Computed values

molybdenum(V) oxybromide (P21/c) / RPBE//rev-vdW-DF2 (remark: not checked against measurements; open d shells are described poorly without a U) / harmonic ΔGf(200 °C) with respect to Mo(s), O2(g, 1 bar) and Br2(g, 1 bar): -0.563 eV/atom / harmonic ΔGf(300 °C) with respect to Mo(s), O2(g, 1 bar) and Br2(g, 1 bar): -0.500 eV/atom / harmonic ΔGf(400 °C) with respect to Mo(s), O2(g, 1 bar) and Br2(g, 1 bar): -0.438 eV/atom
amorphous indium gallium oxide with an atomic In:Ga ratio of 3:1, Ga atom (bonded to 4 O; 3.30 Å from the defect) at interstitial H (charge -1; as a hydroxyl; nearest metals In at 2.7 Å, In at 2.7 Å, In at 2.7 Å, Ga at 2.8 Å and In at 3.2 Å) / r²SCAN (remark: such values missed their lab check; a learned potential made the glass; metals trap two of the electrons, and in HSE06 such forms are almost never as stable as charge +1; includes a lasting rearrangement of the glass) / gallium-71 quadrupolar coupling C_Q: 15.6 MHz / η (EFG): 0.77
gas-phase reaction In(iPr)Cl2 → InHCl2 + propene / PBE0-D3(BJ) / modulus of the imaginary harmonic frequency of the transition structure: 1033 cm^-1 / r‡(C···H), breaking: 1.670 angstrom / r‡(In···C), breaking: 2.286 angstrom / transition-state In-H bond length (bond being formed): 1.865 angstrom
dried amorphous SiO2, with strained, exposed Si and 1.4 free OH per nm², PCl3 adsorbed, 1.45 nm² cell, gas at 10 Pa / transition-state theory on rev-vdW-DF2//r²SCAN+rVV10 (remark: not checked against measurements; one patch of a glass that a learned potential made; the slab has a lower form) / base-10 logarithm of the equilibrium fractional coverage of the intact adsorbate at 250 °C, without reactions: -7.7
β-Si3N4(10-10) (clean starting surface, Cl(ads) surface density 9.1 nm⁻²), 1.32 nm² cell / RPBE//r²SCAN+rVV10 (remark: a rebuilt layer, which a real surface needn't reach) / vacuum potential energy step change from the unmodified surface, relative to the deep-slab potential: 0.07 eV
Cu(111): cyclo[CH(O)CHCHCHCHCHCHCH]* → cyclo[C(O)CHCHCHCHCHCHCH]* + H* / RPBE//rev-vdW-DF2 / reaction barrier measured from the adsorbed reactant: 0.55 eV
H_i in a-In-Ga-O (In:Ga = 1:1), Fermi level at the conduction band minimum, against ½H2 / HSE06 (relaxed in HSE06) (remark: a learned potential made the glass; not checked against measurements) / standard deviation over samples of the formation energy at the most stable site, charge +1: 0.11 eV / standard deviation of the per-sample minimum formation energy over sites for q = -1 (non-hydride configurations excluded at q = -1): 0.17 eV
MgO/BeO superlattice (rock salt, (110) orientation), 3 and 1 cation planes in turn, stress-free, space group Pm, pseudocubic axes a ≤ b, single domain at 0 K and fixed strain / GGA-PBEsol (remark: not checked against measurements; r2SCAN+rVV10 misses the rise in permittivity seen in real (Be,Mg)O films) / relative permittivity perpendicular to the layers, evaluated between ±1 MV/cm: 8.49 / ΔP⊥ at an out-of-plane field of 1 MV/cm: 0.66 μC/cm² / dielectric energy density under a field of 1 MV/cm applied normal to the layers: 0.33 J/cm³
rock salt GaN with Be on 12.5% of the cation sites and compensating vacancies on 4.17% of the N sites, stress-free, one quasi-random Ga42Be6N46 cell / HSE06 on r²SCAN+rVV10 geometries (remark: the same calculation in r2SCAN+rVV10 missed its lab check) / ΔE vs. wurtzite (B4): 849.3 meV per formula unit
freestanding Hf0.5Zr0.5O2 membrane with (011) faces and 5 cation layers, derived from the monoclinic P21/c polymorph, Hf and Zr in alternate planes, bare / LDA on r²SCAN+rVV10 geometries (remark: not checked against measurements) / γ_surf (mean of both faces): 1.94 J/m2 / relative energy ΔE referenced to monoclinic P21/c bulk: 910.5 meV per cation / absolute value of the vacuum-level discontinuity across the film: 0.37 eV
the reaction CH3C(CH2)O* → CH3CCH2* + O* on Mo(110) / rev-vdW-DF2 (remark: not checked against measurements) / reaction energy relative to isolated adsorbed species, without coadsorbate interactions: -1.53 eV
an extra Na atom in silicon-rich hydrogenated amorphous silicon nitride (SiN:H) with 13% H, charge +1, mean over cells / PBEsol on r²SCAN geometries (remark: not checked against measurements; the glass is a bond-switching model; a lower path may be missing) / Em (10 Å, from lowest-energy site): 2.15 eV
O vacancy in TiN(001)/m-HfO2(010)/TiN(001), 2.0 Å from the electrode's outer plane at interface 1, at a site bonded to 3 Hf + 1 Ti, 9.4×10¹³ per cm² / LAK (remark: one site in one model; not checked against measurements) / defect formation energy at the electrode Fermi level, referenced to O2 molecules: 5.52 eV / ΔE_scav for this O taking an inner N site of the electrode, with the N displaced towards or into the interface, negative if favorable: 5.78 eV / O scavenging energy, site to pre-existing electrode N vacancy (negative if favorable): 1.08 eV / ΔE for O transfer from this site to the nearest interface (negative = exothermic): -1.02 eV
Si(100)-(2×1) with two H atoms per dimer, one at each end, surface Si atom (bonded to H and 2 Si, and to Ga of the adsorbate; 0.1 Å above the adsorbate-free surface's top heavy atom) beside reacted GaCl3 (inserted into a surface Si-Si bond), coverage 0.85 per nm² / HSE06 ΔSCF on r²SCAN+rVV10 geometries (remark: its lab check passed, but had no case like this; other products may be lower) / Si 2p3/2 core ionization energy (relative to the vacuum level of the surface with no adsorbate, calibrated using one experimental peak): 104.06 eV / Si 2p3/2 binding energy shift relative to the substrate peak: 0.15 eV
hexagonal La2O3 (P-3m1), N on O's site next to a vacancy of La, charge +1, spin 1/2, on the O site with 4 La at a mean 2.39 Å, about C1 symmetry, nucleus: La with 7 O at 2.36 to 2.67 Å, 3.93 Å from the atom with the most spin / DD-PBE0 on HSE06 geometries (remark: the isotropic part lacks core polarization) / ¹³⁹La isotropic hyperfine coupling constant: 7.18 MHz / lanthanum-139 axial hyperfine parameter b (with A∥ = a + 2b): 1.68 MHz
gas-phase dissociative electron attachment e⁻ + AlHMe2 → AlHMe⁻ + CH3 / ωB97M-V//ωB97X-D3(BJ) (remark: not checked against measurements) / thermochemical onset at 0 K: 2.65 eV